The (0001) facet of ilmenite-type calcium stannate (5.1 Å slab) was studied in MACE-MPA-0 (machine-learned potential), where its surface energy equals 0.84 J/m².

The (110) surface of Na3Bi (Fm-3m) (10.8 Å film) was studied in DFT-LDA (remark: doubtful: it includes the strain energy of another functional's geometry), where its surface energy equals 0.44 J/m².

Experiment gives CdO (Fm-3m) a mean surface energy of 0.5 J/m² (rough surface enthalpy from heat of dissolution of powder, heat of solution calorimetry). Within GGA-PBEsol, the (001) facet of CdO (cadmium oxide) (P42/mnm, #136) (3.6 Å slab) is found to have a surface energy of 0.85 J/m².

Within DFT-LDA, the (11-20) facet of IrCo (R-3m, #166) (7.8 Å slab) is found to have a surface energy of 3.27 J/m².

The (10-10) facet of Ca3Ag3P2As (P-62m, #189) (6.0 Å slab) was studied in GGA-PBEsol, where its surface energy equals 1.12 J/m².

Within GGA-PBE, the (100) facet of PtNiSi2 (Pmn21, #31) (3.5 Å slab) is found to have a surface energy of 1.54 J/m².

The (001) facet of rock-salt strontium oxide (10.4 Å slab) was studied in GGA-PBEsol (remark: doubtful: it includes the strain energy of another functional's geometry), where its surface energy equals 0.60 J/m².

The (11-20) facet of Mg2ZnSTe2 (P3m1, #156) (4.3 Å slab) was studied in PET-OMAD-S (machine-learned potential), where its surface energy equals 0.17 J/m².

Within revPBE, the (110) facet of sphalerite-type cadmium telluride (13.9 Å slab) (remark: doubtful: it includes the strain energy of another functional's geometry) is found to have a surface energy of 0.12 J/m².

Within GGA-PBEsol, the (0001) facet of Cu3Sn (P63/mmc, #194) (4.2 Å slab) is found to have a surface energy of 1.14 J/m².

Within DFT-LDA, the (100) facet of AlPS4 (aluminum thiophosphate) (I-4, #82) (8.3 Å slab) (remark: doubtful: it includes the strain energy of another functional's geometry) is found to have a surface energy of 0.47 J/m².

Within rVV10, the (11-20) facet of CuPt-type In0.5Al0.5P (12.1 Å slab) (remark: doubtful: it includes the strain energy of another functional's geometry) is found to have a surface energy of 0.85 J/m².

The (11-20) surface of Ga3Al2Sb5 (R3m) (4.4 Å film) was studied in PET-MAD-S 1.6 (machine-learned potential), where its surface energy equals 0.52 J/m².

Within GGA-PBEsol, the (001) facet of tetragonal tungsten disilicide (I4/mmm, #139) (11.7 Å slab) is found to have a surface energy of 2.81 J/m².

Within PBE+D3(BJ), the (010) facet of orthorhombic magnesium silicon nitride (16.2 Å slab) (remark: doubtful: it includes the strain energy of another functional's geometry) is found to have a surface energy of 2.43 J/m².

The (010) facet of AlTaN2O (Cc, #9) (6.1 Å slab) was studied in r2SCAN meta-GGA (remark: doubtful: it includes the strain energy of another functional's geometry), where its surface energy equals 1.71 J/m².